Computed values

r2SCAN+rVV10 predicts that the (101̄3) surface plane of dicalcium silicide (P6₃/mmc, hexagonal) (remark: perhaps lowered by a distortion) has a surface energy per unit area of 0.49 J m-2.
DFT-HSE06 predicts that B4As3P (P-43m) has a calculated E_gap of 1.82 eV.
r2SCAN+U predicts that the tungsten molybdenum oxide WMo₇O₂₄ (P1, triclinic) has a V/N of 13.3 Å^3/atom.
r2SCAN+rVV10 gives S1 Se8 (C2, monoclinic) a V/N of 26.7 Å^3/atom.
r2SCAN+U gives Ni9O14 (R3) (remark: the magnetic order is undecided) a largest atomic magnetic moment of 1.52 Bohr magnetons, a saturation magnetization of 0.44 T, a magnitude of the spin polarization at the Fermi level of 100 % and an energetic preference for ferromagnetism over the lowest-lying alternative ordering of 3 meV per magnetic atom.
DFT-HSE06 gives sulvanite-type copper vanadium telluride a calculated minimum direct band gap of 1.34 eV.
DFT-r2SCAN gives calcium ferrite-type CaAl₂O₄ a net spin moment of 0.00 Bohr magnetons per atom.
r2SCAN+U predicts that CsCu2VO4 (I-42d) has an elastic shear modulus of 7 GPa and a modulus of elasticity of 18 GPa.